Calculated properties

1. Mg<sub>3</sub>Rh<sub>2</sub>AuIn<sub>3</sub> in P-62m: r2SCAN mean Bader charge on magnesium atoms 1.57 e, mean Bader charge on rhodium atoms -1.34 e, mean Bader charge on gold atoms -2.08 e, mean Bader charge on indium atoms 0.02 e
2. Hg2Te2Cl in P-1: r²SCAN+rVV10 mean Bader charge on mercury atoms 0.29 e, mean Bader charge on tellurium atoms 0.03 e, mean Bader charge on chlorine atoms -0.63 e